Compound  Space group  Case  Theory  Vacuum work function [eV]
barium calcium tantalum oxide Ba2CaTaO6  No. 12  (0 1 0) facet, film thickness 8.9 Å  HSE06  6.31